formula & symmetry & theory & density of electronic states g(E) within roughly 0.4 eV on either side of the Fermi level [states/eV per atom] \\
\hline
Y$_{5}$HfN$_{6}$ & #12 & optB88-vdW & 0.125 \\